hydroxylated monoclinic ZrO2(-111), with 4.5 bridging OH per nm², F atom (bonded to Hf; one of 2 alike) of intact adsorbed HfF4, coverage 0.75 per nm² by r2SCAN+rVV10 (remark: a bond of the surface opens) → bonded F–Hf distance 1.92 Å, height relative to the topmost heavy atom of the surface before adsorption 2.9 Å